monoclinic Ni6CuAl5 in No. 12, iron at the nickel position (Fe_Ni) (next to 7 Al, 1 Cu and 6 Ni), substituted fraction x = 1/12 | DFT-PBEsol | electronic density of states near the Fermi level (within about 0.4 eV) 0.545 states/eV per atom